First-principles data

| crystal | space group | case | theory | remark | ²⁹Si A-tensor principal component of least magnitude [MHz] | ²⁹Si principal hyperfine coupling constant (intermediate in magnitude) [MHz] | largest-magnitude principal value of the ²⁹Si hyperfine tensor [MHz] |
|---|---|---|---|---|---|---|---|
| β-Si3N4 | No. 176 | Ir at an interstitial site (Ir_i), charge +2, spin 1/2, about Ci symmetry, nucleus: Si with 4 N at 1.72 to 1.81 Å, 3.45 Å from the atom with the most spin, mean of 2 alike | HSE06 hybrid DFT | the isotropic part lacks core polarization | 1.11 | 1.92 | 2.04 |
| 4H-SiC | P63mc | B on C's site next to interstitial F, 4H polytype, charge -1, spin 1/2, on the quasi-cubic site of C, about Cs symmetry, nucleus: Si with 1 F at 1.88 Å, 3 C at 1.88 to 1.94 Å and 1 B at 2.03 Å, 2.03 Å from the atom with the most spin, mean of 2 alike | HSE06 hybrid DFT | this charge is never the stable one; the isotropic part lacks core polarization | -51.2 | -51.3 | -89.5 |
| Si | - | Au–Mn defect pair (Au_Si–Mn_i), charge +1, spin 3/2, about C3v symmetry, nucleus: Si with 4 Si at 2.34 to 2.35 Å, 4.84 Å from the atom with the most spin, mean of 3 alike | HSE06 hybrid DFT | may be spin-contaminated; sensitive to the k-mesh; the isotropic part lacks core polarization | -5.89 | -5.94 | -6.89 |
| zinc-blende SiGe | No. 216 | Mn replacing Si (MnSi), an ordered alloy, charge +1, spin 1, about Td symmetry, nucleus: Si with 4 Ge at 2.40 Å, 5.55 Å from the atom with the most spin, mean of 6 alike | HSE06 hybrid DFT | may be spin-contaminated; the isotropic part lacks core polarization | -0.37 | -0.44 | -1.15 |
| HfSiO4 | No. 141 | Ti replacing Hf (TiHf), charge -2, spin 1, about Cs symmetry, nucleus: Si with 4 O at 1.60 to 1.64 Å, 3.66 Å from the atom with the most spin, mean of 2 alike | HSE06 hybrid DFT | the isotropic part lacks core polarization | -1.36 | -1.94 | -2.41 |
| low quartz (SiO2) | - | Zr–Li defect pair (Zr_Si–Li_i), charge 0, spin 1/2, about C2 symmetry, nucleus: Si with 4 O at 1.59 to 1.62 Å, 3.2 Å from the atom with the most spin, mean of 2 alike | HSE06 hybrid DFT | the isotropic part lacks core polarization | -2.49 | -2.94 | -3.87 |